4H-silicon carbide, I incorporated on the C sublattice, 4H phase, defect on the C h site, charge state +3, without free-carrier scattering, orientationally averaged by HSE06 (partly with r2SCAN force constants) + T-matrix and Boltzmann transport (remark: the same calculation in r2SCAN missed its lab check on dopants that give free carriers; the defect's scattering is probably a little low; from a small supercell, whose images affect the defect strongly) => n_defect for a 10% reduction in κL at 300 K 9.2e+17 cm⁻³, n_defect for a 50% reduction in κL at 300 K 2.8e+19 cm⁻³